DFT results

[r²SCAN] YSc₂Pd₄Ga in R3̄m: average Bader charge of Y = 1.70 e, average Bader charge of Sc = 1.59 e, average Bader charge of Pd = -1.28 e, average Bader charge of Ga = 0.24 e
[r²SCAN] Hf₁₅SiO₃₂ in P1: average Bader charge of Hf = 2.73 e, average Bader charge of Si = 3.27 e, average Bader charge of O = -1.38 e